Simulation summary

(110) Rh3Cu7 surface (No. 12), 7.0 Å thick by HISS => density of electronic states g(E) within roughly 0.2 eV on either side of the Fermi level 0.384 states/eV per atom
NiSnSb (No. 31) by r2SCAN => cell volume per atom 20.8 Å3/atom
(10-10) Mg3RuPd2Sn3 surface (No. 189), 19.7 Å thick by r²SCAN+SOC => calculated energy gap 0.00 eV
(110) NbRu5Si4 surface (No. 123), 8.2 Å thick by HSE06 => work function 4.83 eV
Sr2Pt2Sn (No. 15) by PBEsol => density of electronic states g(E) within roughly 0.2 eV on either side of the Fermi level 0.517 states/eV per atom, shear modulus (VRH average) 32.13 GPa, polycrystalline Young's modulus (Hill) 83.93 GPa, νH 0.306, vL (polycrystal) 3.512 km s⁻¹, S-wave velocity of the polycrystalline material 1.856 km s⁻¹
(110) BaSr3Zn2 surface (No. 99), 8.3 Å thick by HSE06 (remark: doubtful) => density of electronic states g(E) within roughly 0.2 eV on either side of the Fermi level 0.900 states/eV per atom
(010) YPt2In surface (No. 11), 8.7 Å thick by PET-MAD-S 1.6 (machine-learned potential) => surface energy γ 1.37 J/m²
Y3PtZn3Si2 (No. 189) by PBEsol => density of electronic states g(E) within roughly 0.2 eV on either side of the Fermi level 0.412 states/eV per atom, shear modulus (VRH average) 55.24 GPa, polycrystalline Young's modulus (Hill) 139.9 GPa, second-order elastic constant C11 151.2 GPa, second-order elastic constant C12 46.08 GPa, second-order elastic constant C13 89.97 GPa
Ti2GeN (P63/mmc), Bi substituting for Ti, 6.25% Bi by HSEsol => density of electronic states g(E) within roughly 0.4 eV on either side of the Fermi level 0.431 states/eV per atom
MgZn3S2Se2 (No. 156) by HSE06 => calculated largest Eg near the Fermi energy 2.534 eV, calculated energy gap between occupied and unoccupied states 2.534 eV
HfNb2B4 (No. 71), neutral O at an interstitial site (O(i)), 35-atom cell, chemical potentials of the pure elements by PBEsol => ΔEf -0.02 eV
MgSnIn4S8 (No. 160), substitutional Pb impurity at the In site (Pb(In)) (6-fold site), 1/8 substitution by AM05 (remark: doubtful: it includes the strain energy of another functional's geometry) => substitution energy 0.52 eV